An O atom (bonded to 3 In and 1 Ga; 3.09 Å from the defect) at an O vacancy (charge 0; the missing O was bonded to 2 In and 1 Ga; nearest metals Ga at 1.5 Å, In at 1.6 Å, In at 2.3 Å, In at 3.2 Å and In at 3.5 Å) in amorphous 10:1:1 indium-gallium-zinc oxide was studied in LAK on r2SCAN geometries (remark: such values missed their lab check; a learned potential made the glass), where its quadrupole coupling C_Q of ¹⁷O equals -3.30 MHz.
Within HSE06 on r2SCAN geometries, an O atom (bonded to 3 Ga; 3.79 Å from the defect) at an O vacancy holding two H (charge +2; as one H on metal and a hydroxyl; the missing O was bonded to 3 Ga; nearest metals Ga at 1.6 Å, Ga at 2.6 Å, Ga at 3.0 Å, Ga at 3.3 Å and Ga at 3.3 Å) in amorphous Ga-Zn-O with Ga:Zn = 5:1 (remark: such values missed their lab check; a learned potential made the glass) is found to have a quadrupole coupling C_Q of ¹⁷O of 5.24 MHz.
An O atom (bonded to 3 In and 1 Zn; 3.17 Å from the defect) at an O vacancy holding one H (charge +1; as H on metal; the missing O was bonded to 2 In and 1 Ga; nearest metals Ga at 1.8 Å, In at 2.2 Å, In at 2.3 Å, In at 3.6 Å and Ga at 3.7 Å) in amorphous 3:2:1 indium-gallium-zinc oxide was studied in HSE06 on r2SCAN geometries (remark: such values missed their lab check; a learned potential made the glass), where its quadrupole coupling C_Q of ¹⁷O equals -3.61 MHz.
Within LAK on r2SCAN geometries, an O atom (bonded to 2 In and 2 Zn at 1.98 to 2.19 Å) in amorphous In-Zn oxide (In:Zn = 2:1) (defect-free, quenched sample 8) (remark: such values missed their lab check; a learned potential made the glass) is found to have a quadrupole coupling C_Q of ¹⁷O of -2.17 MHz.